First-principles data

1. Si-terminated PtSi(011) slab with one Al atom substituted for Si in its uppermost atomic plane, axes b < a < c: BEEF-vdW on rescaled rev-vdW-DF2 geometries (remark: the same calculation in rev-vdW-DF2 missed its lab check on pure metals) substitution energy (Al taken from solid Al, Si returned to solid Si) -0.45 eV, segregation energy (from the like site 5.1 Å deep, negative if this site is favored) 0.37 eV
2. MoO2Br2 adsorbed on Mo(110) precovered with 14.3 Zn per nm², 1.12 nm² cell: rev-vdW-DF2 (remark: this method missed its lab check on clean surfaces) adsorption energy (negative if bound) -1.32 eV